* interstitial O2 molecule in amorphous In-Ga-Zn oxide (In:Ga:Zn = 3:2:1), at a site beside a void where it rests at charge 0 as a triplet O2 molecule, with O bonded to no metal, and O bonded to In at 2.39 Å, Fermi level at the conduction band minimum, against O2 gas: DFT-r2SCAN (remark: a learned potential made the glass; not checked against measurements, and a related check on crystals missed; without dispersion; one site in one model) formation energy in charge state 0 1.06 eV, formation energy in charge state -1 0.48 eV, formation energy in charge state -2 0.05 eV
* otherwise H-terminated Ge(001)-(2×1), reaction Cl* + H* → HCl(g) (recombinative desorption; both atoms leave one Ge atom) with both atoms from the first of two neighbouring top atoms that aren't dimerised (GeH-Cl and GeH-H), 2.56 nm² cell: rev-vdW-DF2//r²SCAN+rVV10 (remark: r2SCAN+rVV10 missed its lab check on barriers) activation energy barrier (E_a) 1.66 eV, ΔE‡_rev (adsorbed products) 0.66 eV
* perovskite SrHfO3 with 2 Ba for Sr in 8 formula units, one quasi-random cell, stress-free, space group P21/m, pseudocubic axes a ≤ b ≤ c, single domain at 0 K and fixed strain: r²SCAN+rVV10 with PBEsol's Born charges and ε∞ (remark: this method missed its lab check) directionally averaged static relative permittivity ε_r 30.5, static relative permittivity along the a axis 30.9, static permittivity in the b direction 32.5, static relative permittivity along the c axis 28.0
* HI adsorbed on Mo(110) with an O precoverage of 10.7 nm⁻², 1.12 nm² cell: RPBE//rev-vdW-DF2 (remark: the same calculation in rev-vdW-DF2 missed its lab check on clean surfaces; an adsorbed state may be short-lived; the layer has a lower arrangement that the search missed) ΔE_ads relative to the clean surface (positive = weaker adsorption) 0.08 eV
* decomposition of adsorbed TiBr4 to adsorbed TiBr3 and adsorbed Br on silicon-terminated C54 TiSi2(111) with 17.6 preadsorbed titanium atoms per square nanometer, 1.36 nm² cell: r²SCAN+rVV10//rev-vdW-DF2 (remark: the same calculation in rev-vdW-DF2 missed its lab check on clean surfaces' barriers; may include the slab's own magnetism; the clean surface's value is doubtful) transition-state energy relative to that on the clean surface, both referenced to the gas phase -5.42 eV
* 4H-SiC [P6_3mc], point defect Ta_i, with the pure elements as reservoirs: DFT-HSE06 (remark: a lower state may be missing; a hybrid suits this metal reservoir poorly; not checked against measurements) defect formation energy at mid-gap 9.52 eV, defect charge state q (E_F at midgap) 2 e, formation energy at the VBM for charge state +4 5.01 eV, formation energy at the VBM for charge state +3 5.28 eV, formation energy at the VBM for charge state +2 6.38 eV, formation energy at the VBM for charge state +1 8.05 eV
* trivalent Ge center back-bonded to two Ge atoms and one O atom near the Ge(001)/GeO2 interface, 0.9 Å into the Ge from interface 1, total charge 0, reaction: Ge-H + H′2 → Ge-H′ + HH′: r²SCAN + transition-state theory with a kT/h prefactor (remark: one path at one site in one model; an end point may not be fully relaxed; more than one step, with one saddle converged; the path dips below its end; not checked against measurements) log10(k_rev/s⁻¹) with zero-point energy correction at 125 °C -20.4, log10(k_rev/s⁻¹) with zero-point energy correction at 400 °C -6.5
* the reaction AlHF* → AlF* + H* on Ir(111): optB88-vdW//rev-vdW-DF2 (remark: the same calculation in rev-vdW-DF2 missed its lab check; a bond is so stretched that an adsorbate may be little more than its pieces; no saddle was found on the path) top of the proposed energy profile, referenced to the adsorbed reactant 0.20 eV
* the reaction SiIOH* → SiOH* + I* on Si-terminated tetragonal MoSi2(112): harmonic transition-state theory on rev-vdW-DF2 (remark: this method missed its lab check on barriers) lg(k_fwd/s⁻¹) at 200 °C 11.6, lg(k_fwd/s⁻¹) at 300 °C 11.7, lg(k_fwd/s⁻¹) at 400 °C 11.8
* LiNbO3 [R3c], LiNbO3-type structure, in tension along [10-1-1], other stresses relaxed: DFT-r2SCAN tensile Cauchy stress σ at a strain of 11.2% 7.63 GPa, tensile Cauchy stress σ at a strain of 12.5% 7.10 GPa
* amorphous In-Zn oxide (In:Zn = 1:5), Zn atom (bonded to 5 O; 3.92 Å from the defect) at an O vacancy holding one H (charge -1; as H on metal; the missing O was bonded to 1 In and 3 Zn; nearest metals Zn at 1.8 Å, Zn at 2.2 Å, In at 2.3 Å, Zn at 2.5 Å and Zn at 3.1 Å): LAK on r²SCAN geometries (remark: such values missed their lab check; a learned potential made the glass; it may ionize in a larger cell; metals trap two of the electrons, and in HSE06 such forms are almost never as stable as charge +1) nuclear quadrupole coupling constant C_Q of ⁶⁷Zn 31.8 MHz
* a-InGaZnO (In:Ga:Zn = 5:1:3), O atom (bonded to 1 In and 3 Zn; 3.74 Å from the defect) at interstitial H (charge +1; as a hydroxyl; nearest metals Zn at 2.3 Å, In at 2.6 Å, In at 2.7 Å, In at 2.8 Å and In at 2.9 Å): DFT-r2SCAN (remark: not checked against measurements; a learned potential made the glass; without the cell's charged background, about 0.2 eV higher per unit of positive charge; with the core hole its sign may differ) O 1s XPS binding energy shift (initial-state approximation) referenced to the mean of all O sites in the defect-free film 0.41 eV, O 1s binding energy shift in the initial-state approximation, relative to the same atom without the defect 0.00 eV